| formula | space group | case | method | remark | result |
|---|---|---|---|---|---|
| K3F2Cl | Immm, orthorhombic | - | r2SCAN meta-GGA | - | mean high-frequency relative permittivity 2.039; direction-averaged n(0) 1.428 |
| K2CdThS4 | P2/m | - | DFT (PBEsol) | - | mean high-frequency relative permittivity 5.256; direction-averaged n(0) 2.293 |
| InGaAl2P4 | Cm, monoclinic | ε_biax = -4.5% in the (001) plane, all other strains zero | r2SCAN+D3(BJ) | - | mean high-frequency relative permittivity 8.201; direction-averaged n(0) 2.864 |
| Cs2CaI4 | I4/mmm, tetragonal | (001)-plane biaxial strain: +1.6% | DFT (PBEsol) | - | mean high-frequency relative permittivity 3.193; direction-averaged n(0) 1.787; extraordinary minus ordinary refractive index -0.006 |
| RbIF2 | C2/m | - | DFT (PBEsol) | - | mean high-frequency relative permittivity 2.415; direction-averaged n(0) 1.554 |
| SrAs2Se3S | P1 | - | DFT (PBEsol) | doubtful | mean high-frequency relative permittivity 9.824; direction-averaged n(0) 3.134 |
| orthorhombic perovskite strontium zirconate | Pnma, orthorhombic | - | GAM | - | mean high-frequency relative permittivity 4.524; direction-averaged n(0) 2.127 |
| BaPb2SnTe4 | P4/mmm, tetragonal | - | r2SCAN meta-GGA | doubtful | mean high-frequency relative permittivity 17.97; direction-averaged n(0) 4.239 |
| Ag2CdSiSe2Te2 | C2, monoclinic | - | HLE16 | doubtful | mean high-frequency relative permittivity 6.175; direction-averaged n(0) 2.485 |
| Ca2IrH5 | I4mm | - | DFT (PBEsol) | doubtful | mean high-frequency relative permittivity 7.118; direction-averaged n(0) 2.668 |
| LiClF4 | I-4 | - | DFT (PBEsol) | - | mean high-frequency relative permittivity 2.218; direction-averaged n(0) 1.489; extraordinary minus ordinary refractive index -0.291 |
| CsRbV2N4 | F-43m, cubic | - | r2SCAN meta-GGA | doubtful: two programs disagree under PBEsol | mean high-frequency relative permittivity 12.70; direction-averaged n(0) 3.563 |